DFT results

PBEsol+DMFT gives rhombohedral CoIn2PbO6 (R3, No. 146) a largest lasting moment of a d shell in the paramagnet of 2.848 μB and a largest instantaneous moment of a d shell of 2.879 μB.

r2SCAN predicts that rhombohedral LaZrN2 (R-3m, No. 166) (+0.75% (0001) biaxial strain) has a computed band gap of 0.00 eV.

PBEsol gives B2 PdAl (+1% [111] uniaxial strain) a density of states within about 0.2 eV of the Fermi level of 0.318 states/eV per atom, a mean Fermi velocity of 10.38 10⁵ m/s, an energy relative to the unstrained cell of 0.879 meV/atom and a uniaxial stress, positive in tension of 2.216 GPa.

LDA gives orthorhombic IrF4 (Fdd2, No. 43) a density of states within about 0.2 eV of the Fermi level of 0.745 states/eV per atom, a spin polarisation near the Fermi level of -81.96 % and a largest spin moment on one atom of 0.632 μB.

r2SCAN gives hexagonal LuScCu2Si2 (P-6m2, No. 187) a density of states within about 0.4 eV of the Fermi level of 0.356 states/eV per atom.

r²SCAN+D3(BJ) predicts that GaS (R-3m) (+1.2% uniaxial strain along [11-20]) (remark: doubtful) has a mean electron mass of 0.50 electron masses.

LDA gives trigonal CoRuAl (P3m1, No. 156) (with the lattice vectors of CoAgAl) a net moment of 0.51 μB per atom.

GFN1-xTB (tight binding) gives orthorhombic InGa4P2As3 (Imm2, No. 44) (-1% [010] uniaxial strain) a volume of 23.5 Å³ per atom.